Computed values

Formula & Case & Method & Remark & Mean length of the stretching bonds [Å] \\
\hline
bare Ru(0001) & band of the C-C stretch of CH bonded to two C and Ru (mixed with the skeletal bend at Ru bonded to two C and 9 Ru; the 4th highest in wavenumber of 5 such; one mode per cell) at the reacting site after the step RuCp2 → Ru(C5H5)* + C5H5*, 1.0 nm² cell & DFT (PBEsol) & the product may have lower forms & 1.466 \\